bcc Nd in Im-3m was studied in r2SCAN, where its site moments without 4f moments (Nd) equals 0.31 μB. Within r2SCAN+rVV10, K3Tb3PaS8 in R-3m, rhombohedral is found to have a site moments without 4f moments (Pa) of 0.90 μB. Within r2SCAN+rVV10, Er6MnTe2 in P-62m is found to have a site moments without 4f moments (Mn) of 3.33 μB. Nd8CoGa3 in P63mc, hexagonal was studied in r2SCAN, where its site moments without 4f moments (Co) equals 1.10 μB. Cs3SmU2S6 in C2/m, monoclinic was studied in r2SCAN+rVV10, where its site moments without 4f moments (Sm) equals 0.05 μB and its site moments without 4f moments (U) equals 2.55 μB. Tb3FeB7 in Cmcm was studied in r2SCAN, where its site moments without 4f moments (Fe) equals 0.36 μB. TmCo4B in P6/mmm was studied in r2SCAN, where its site moments without 4f moments (B) equals -0.07 μB. Within r2SCAN+U, RaSm2Mn2O7 in I4/mmm is found to have a site moments without 4f moments (Mn) of 3.49 μB. Tb3Al in Pm-3m, cubic was studied in r2SCAN, where its site moments without 4f moments (Tb) equals 0.16 μB. ErPa4O10 in I4/m, tetragonal was studied in r2SCAN, where its site moments without 4f moments (Pa) equals 0.57 μB. Pm6ReO12 in R-3, rhombohedral was studied in r2SCAN, where its site moments without 4f moments (Re) equals 0.46 μB. Within r2SCAN, Tm6PuO12 in R-3, rhombohedral is found to have a site moments without 4f moments (Pu) of 2.05 μB. Within r2SCAN+U+rVV10, CsDyMnBr6 in P312, trigonal is found to have a site moments without 4f moments (Mn) of 4.57 μB. Tb2Fe17N3 in R-3m was studied in r2SCAN, where its site moments without 4f moments (Tb) equals -0.12 μB and its site moments without 4f moments (N) equals 0.04 μB. Within r2SCAN, Cs2HoNp3O12 in R-3m, rhombohedral is found to have a site moments without 4f moments (Np) of 0.63 μB. NdCoB5O10 in P21/c, monoclinic was studied in r2SCAN+U, where its site moments without 4f moments (Co) equals 2.63 μB.